Computed values

TlCuHfS3 [Cmcm, no. 63], (110) slab, 10.6 Å film; HSE; ionization potential 5.39 eV
In2PAs [Pmn21], (100) surface, 10.6 Å film; r²SCAN; ionization potential 5.23 eV
CdHg2S3 [Imm2, no. 44], (100) slab, 8.3 Å film; WC; ionization potential 5.71 eV
Sc2S3 [C2/c], (010) surface, 16.3 Å film; WC; ionization potential 5.60 eV
Rb2NaRhBr6, thin film exposing the (10-10) face, about 13 Å thick (on the ordered crystal's own axes), with K for the outermost Rb; GGA-PBEsol; ionization potential 5.39 eV
InSbGeTe4, sheet; GGA-PBEsol (remark: doubtful); ionization potential 4.75 eV
CuGa2AsTe2, thin film exposing the (100) face, about 10 Å thick (on the ordered crystal's own axes), with P for the outermost As; HISS; ionization potential 4.62 eV
MnPdO4 [C2/m, no. 12], atomically thin sheet, 1 layer; r²SCAN (remark: not the ground state); ionization potential 8.21 eV
ordered In0.25Al0.75As0.75Sb0.25 [P3m1, no. 156], (11-20) slab, 10.4 Å film; r²SCAN; ionization potential 5.22 eV
NaYSSe [R3m], (11-20) surface, 8.0 Å film; HISS; ionization potential 5.83 eV
ScBiS3 [P21/m], (100) surface, 6.1 Å film; HISS+SOC; ionization potential 6.70 eV
GaAlSe3, V_Se^× (next to 2 Al and 1 Ga) in a sheet, 60-atom cell; HSE (remark: doubtful); ionization potential 6.10 eV